Simulation summary

Formula, System, Method, Remark, Result
amorphous Ga2O3, "Ga atom (bonded to 5 O; to 4 O without the defect; 3.58 Å from the defect) at interstitial H (charge -1; as H on metal; nearest metals Ga at 1.5 Å, Ga at 2.9 Å, Ga at 2.9 Å, Ga at 3.0 Å and Ga at 3.0 Å)", LAK on r²SCAN geometries, "such values missed their lab check; a learned potential made the glass; usually not the lowest form at this charge; includes a lasting rearrangement of the glass; the sign means little, as η is near 1", ⁷¹Ga quadrupole coupling C_Q (eQV_zz/h) 17.7 MHz
amorphous InGaZnO4 (cooled at 3 K/ps), "Ga atom (bonded to 4 O; 3.99 Å from the defect) at interstitial H (charge +1; as a hydroxyl; nearest metals Zn at 2.4 Å, Zn at 2.5 Å, In at 2.6 Å, Ga at 2.9 Å and In at 3.0 Å)", HSE06 on r²SCAN geometries, such values missed their lab check; a learned potential made the glass; includes a lasting rearrangement of the glass, ⁷¹Ga quadrupole coupling C_Q (eQV_zz/h) 15.2 MHz
amorphous In-Ga-Zn oxide (In:Ga:Zn = 1:4:1), "Ga atom (bonded to 5 O; 3.51 Å from the defect) at interstitial H (charge -1; as a hydroxyl; nearest metals Ga at 2.6 Å, In at 2.7 Å, In at 2.8 Å, In at 2.9 Å and Zn at 2.9 Å)", DFT (r2SCAN), "such values missed their lab check; a learned potential made the glass; metals trap two of the electrons, and in HSE06 such forms are almost never as stable as charge +1; includes a lasting rearrangement of the glass; the sign means little, as η is near 1", ⁷¹Ga quadrupole coupling C_Q (eQV_zz/h) -15.1 MHz; η (EFG) 0.95
amorphous In-Ga-Zn oxide (In:Ga:Zn = 1:3:2), "Ga atom (bonded to 4 O; 2.94 Å from the defect) at interstitial H (charge -1; as H on metal; nearest metals Zn at 1.6 Å, Ga at 1.8 Å, Zn at 2.8 Å, Zn at 2.9 Å and Ga at 2.9 Å)", DFT (r2SCAN), such values missed their lab check; a learned potential made the glass; usually not the lowest form at this charge, ⁷¹Ga quadrupole coupling C_Q (eQV_zz/h) 15.1 MHz; η (EFG) 0.29
amorphous In-Ga-Zn oxide (In:Ga:Zn = 1:2:1), "Ga atom (bonded to 4 O; 3.92 Å from the defect) at interstitial H (charge +1; as a hydroxyl; nearest metals Ga at 2.4 Å, In at 2.6 Å, In at 2.7 Å, In at 2.9 Å and In at 3.0 Å)", HSE06 on r²SCAN geometries, such values missed their lab check; a learned potential made the glass, ⁷¹Ga quadrupole coupling C_Q (eQV_zz/h) -10.9 MHz
"indium gallium oxide (amorphous, 1 In per 2 Ga)", "Ga atom (bonded to 4 O at 1.85 to 1.93 Å), pristine structure from quench run 2", LAK on r²SCAN geometries, such values missed their lab check; a learned potential made the glass, ⁷¹Ga quadrupole coupling C_Q (eQV_zz/h) 15.2 MHz
amorphous In-Ga-Zn oxide (In:Ga:Zn = 1:1:2), "Ga atom (bonded to 4 O at 1.80 to 1.86 Å), defect-free, quenched sample 3", r²SCAN with semicore states, such values missed their lab check; a learned potential made the glass, ⁷¹Ga quadrupole coupling C_Q (eQV_zz/h) 12.8 MHz